DFT results

compound; symmetry; system; method; r2SCAN-BTE phonon thermal conductivity at 300 K, maximised over all directions [W/(m·K)]; isotopically pure average lattice thermal conductivity at 300 K (r2SCAN, BTE) [W/(m·K)]; Γ_4ph/Γ_total of heat-carrying phonons at 300 K (r2SCAN, BTE) [%]; phonon mean-free-path at a normalised accumulated thermal conductivity of 0.5 at 300 K (Peierls–Boltzmann equation, r²SCAN) [nm]; a-axis lattice thermal conductivity at 300 K (r2SCAN, phonon BTE) [W/(m·K)]; BTE-calculated b-direction phonon thermal conductivity κ_ph at 300 K in r2SCAN [W/(m·K)]
LuYO3; P63cm; temperature: 300; r2SCAN; 7.70; 6.96; 5.3; 57.5; 7.70; 7.70
tetragonal Zr2PdPtSn2; P-4m2; temperature: 300; r2SCAN; 13.04; 13.31; 4.5; 68.1; 13.04; 13.04
rhombohedral Ca3La7Ce3N13; R3; temperature: 300; r2SCAN; 2.07; 2.07; 10.5; 32.3; 2.07; 2.07
orthorhombic RaCd2Sb2; Pnma; temperature: 300; r2SCAN+rVV10; 1.16; 0.82; 12.1; 11.5; 0.59; 1.16